r²SCAN run on C interstitial near the 4H-SiC(11-20)/nitrided SiO2 interface, 0.9 Å from interface 2 on the amorphous SiO2 side, 1 N neighbours at q = +2, 1 H, 1 O and 2 Si neighbours at q = -2 (remark: one site in one model; shallow levels aren't counted; the defect moves or rebonds away from this site) finished: stable charge with the Fermi level at the VBM of 4H-SiC = 0.00 e, stable charge with the Fermi level at the CBM of 4H-SiC = -1 e